transition-state theory on HSE06-D3(BJ)//r2SCAN+rVV10 run on clean rutile TiO2(110) surface, ligand transfer O* + SiF4 → O-SiF3* + F*, which hands F to a top Ti atom (originally bonded to 5 O), cell area 1.15 nm² (remark: not checked against measurements; sensitive to the slab's thickness) finished: log10 of the reaction rate per free site (s⁻¹) from the gas at 1 Torr and 150 °C = 4.1, log10 of the reaction rate per free site (s⁻¹) from the gas at 1 Torr and 250 °C = 3.6, log10 of the reaction rate per free site (s⁻¹) from the gas at 1 Torr and 350 °C = 3.3, base-10 logarithm of the forward rate constant in s⁻¹ at 150 °C, with the adsorbed state as the initial state = 7.8, base-10 logarithm of the forward rate constant in s⁻¹ at 250 °C, with the adsorbed state as the initial state = 8.6, base-10 logarithm of the forward rate constant in s⁻¹ at 350 °C, with the adsorbed state as the initial state = 9.1
HSE06 run on quartz (silicon(IV) oxide) (space group P3221), O_i-Zr_Si pair, ground-state configuration in each charge state (remark: depends on the cell's size; not checked against measurements) finished: relaxation volume for q = -2, EF at the VBM = 43.8 Å^3, defect relaxation volume in charge state -2 at EF = E_CBM = 10.1 Å^3, formation energy shift per percent of tensile biaxial (001) strain, q = -2, at EF = EV = -161 meV/%, strain derivative of the defect formation energy for uniaxial stress along [100] (tensile strain positive), charge state -2, EF at the VBM, minimum over defect orientations = -138 meV/%, max ∂E_form/∂ε for [100] uniaxial stress, tension positive, maximum taken over orientations, charge state q = -2, εF = VBM = 5 meV/%
r2SCAN+rVV10 on rescaled r2SCAN geometries run on AuAl2 (gold dialuminide) (space group Fm-3m), bound B–vacancy pair, with the vacancy on the Al site,, B coordinated by 7 Al and 1 Au, one Au displaced from its lattice site onto the Al sublattice (remark: not checked against measurements; the lowest interstitial has a host atom off its site, which may take a high barrier to reach) finished: Eb of interstitial B to the vacancy (no ZPE, Eb > 0 for attraction) = 2.26 eV, vacancy trap binding energy for the boron interstitial (attraction positive, r2SCAN ZPVE included) = 2.26 eV
HSE06 on r2SCAN geometries run on amorphous InGaZnO4 quenched at 3 K/ps, In atom (neighbours O at 2.05, 2.12, 2.18, 2.19 and 2.22 Å; nearest metal Zn at 3.06 Å; 4.6 Å from the defect) at an O vacancy with one H 2.5 Å away (charge 0; as H on metal; the missing O was bonded to 3 In; the metals nearest to the vacant site are In at 2.1 Å, In at 2.1 Å, In at 2.2 Å, Zn at 2.9 Å and Ga at 3.5 Å) (remark: a learned potential made the glass; it may ionize in a larger cell; this form is never the stable one in HSE06) finished: integrated s spin density within the atom's PAW sphere = 0.006 electrons, p-orbital spin population in the atom's PAW sphere = 0.004 electrons, on-site d spin population (PAW sphere) = 0.001 electrons
r2SCAN+rVV10 run on adsorbate-free Ru(0001), band of the symmetric C-H stretch of CH2 bonded to C and three Ru (one mode per cell) at the reacting site before the step Et* → CH2=CH2* + H* (earlier: Et is adsorbed alone), simulation cell of 1.0 nm² (remark: not checked against measurements) finished: IR intensity per cell with the field normal to the surface = 4.9 km/mol
LAK on r2SCAN geometries run on amorphous In-Ga-Zn oxide (In:Ga:Zn = 1:1:4), O atom (of a hydroxyl; neighbours Zn at 2.04 Å (which has 4 O), Ga at 2.07 Å (5 O), Zn at 2.31 Å (4 O); H at 0.988 Å; 0.99 Å from the defect) at interstitial H (charge -1; as a hydroxyl; nearest metals Zn at 2.4 Å, Ga at 2.6 Å, Zn at 2.6 Å, Ga at 2.7 Å and Zn at 2.8 Å) (remark: such values missed their lab check; a learned potential made the glass; the structure isn't a minimum in HSE06; it may ionize in a larger cell; metals trap two of the electrons, and in HSE06 such forms are almost never as stable as charge +1; includes a lasting rearrangement of the glass) finished: ¹⁷O C_Q = 5.16 MHz, quadrupolar asymmetry parameter ηQ = 0.83
r2SCAN+rVV10 run on otherwise clean (001) surface of GaAs in the β2(2×4) structure, reaction AsH3(g) + Cl* → AsH2* + HCl(g) (exchange with a surface group; the molecule's H atom bonds to the surface group's Cl atom, and the rest of the molecule stays on the surface) at a surface Ga atom at the trench's edge, with an H-terminated As neighbour, 2.55 nm² supercell finished: d(H–Cl) at the TS (bond formed) = 1.30 angstrom, transition-state interatomic distance of the As–H bond broken in the reaction = 2.56 angstrom, transition-state interatomic distance of the Ga–Cl bond broken in the reaction = 3.49 angstrom, lower bound on the imaginary frequency of the transition state = 64 cm⁻¹
r2SCAN with a full core hole run on amorphous In-Zn-O with In:Zn = 1:3, random O atom, undefected (remark: such values missed their lab check; a learned potential made the glass) finished: spectral centroid Ec of the O K-edge absorption over 528–548 eV at 1 eV broadening, calibrated using the measured ZnO peak and averaged over the 13 sites with 2 In + 2 Zn coordination = 538.35 eV, spectral centroid Ec of the O K-edge absorption over 528–548 eV at 1 eV broadening, calibrated using the measured ZnO peak and averaged over the 4 sites with 3 In + 1 Zn coordination = 538.34 eV, spectral centroid Ec of the O K-edge absorption over 528–548 eV at 1 eV broadening, calibrated using the measured ZnO peak and averaged over the 22 sites with 1 In + 3 Zn coordination = 538.55 eV, O K-edge XAS centroid (528–548 eV, 1 eV broadening, calibrated to the measured ZnO peak, averaged over the 9 O sites bonded to 4 Zn) = 538.67 eV